Simulation summary

We ran r2SCAN+rVV10 on Ba4CuN3 in No. 10 and found that its formation energy is -0.57 eV/atom.
We ran r2SCAN on VCoP in No. 62 and found that its bulk modulus is 214 GPa.
When Mg3VCoNi in F-43m (double counting: fixed, bands: r2scan, kelvin: 600) is calculated with r2SCAN+DMFT at 600 K with a fixed double counting, paramagnetic, the energy gap from paramagnetic DMFT is 0.0 eV, the mass enhancement m*/m from DFT+DMFT is 1.30, the linear specific-heat coefficient γ (DMFT, per f.u.) is 15.6 mJ/(mol K²), the largest dynamically screened local magnetic moment along a single axis in the paramagnetic phase (DMFT) is 0.33 Bohr magnetons and the max. local √⟨m_z²⟩ (DMFT) is 1.92 Bohr magnetons.
When the (1 3 0) face of V4BeC4 in No. 87 is calculated with PBEsol, the WF is 4.34 eV.
When Ta2Fe6C in No. 139 is calculated with r2SCAN, the anisotropy field μ0H_A (self-consistent r2SCAN) is -14.1 T, the magnetic hardness parameter κ (self-consistent r2SCAN) is 0.00, the upper bound on (BH)_max from self-consistent r2SCAN is 0 kJ/m³ and the magnetization μ_0M (r2SCAN) is 1.44 T.
When V3Co9Si4 in No. 221 (double counting: fixed, bands: pbesol, kelvin: 600) is calculated with PBEsol+DMFT at 600 K with a fixed double counting, paramagnetic, the energy gap from paramagnetic DMFT is 0.0 eV, the mass enhancement m*/m from DFT+DMFT is 1.93, the linear specific-heat coefficient γ (DMFT, per f.u.) is 151.1 mJ/(mol K²), the largest dynamically screened local magnetic moment along a single axis in the paramagnetic phase (DMFT) is 1.15 Bohr magnetons and the max. local √⟨m_z²⟩ (DMFT) is 1.80 Bohr magnetons.
When NbVS3 in P-3c1 is calculated with r2SCAN+rVV10, the mean atomic volume is 17.1 Å^3/atom.
We ran r2SCAN on Sn(PO4)Cl in No. 15 (remark: the crystal is unstable) and found that its O2 release energy is 3.13 eV per molecule.